Calculated properties

Calculations on iridium-193 Mössbauer spectra of Y₆Ir₅Zn intermetallic (Immm, #71) with r2SCAN yield a ⟨δ⟩ relative to Ir metal of 1.50 mm/s.
Calculations on iridium-193 Mössbauer spectra of FeIr₅ intermetallic (Cm, #8) with r2SCAN yield a ⟨δ⟩ relative to Ir metal of 0.17 mm/s.
Calculations on the 193Ir Mössbauer spectrum of CaIrInSn (Amm2) with r2SCAN yield a ⟨δ⟩ relative to Ir metal of 0.04 mm/s.
With r2SCAN, we obtain for iridium-193 Mössbauer spectra of lanthanum iridium germanide (La₂Ir₃Ge₅) (Ibam, #72) a ⟨δ⟩ relative to Ir metal of -0.08 mm/s.
Calculations on the 193Ir Mössbauer spectrum of Ca2RhIr3P4 (P-4m2) with r2SCAN yield a ⟨δ⟩ relative to Ir metal of 0.30 mm/s.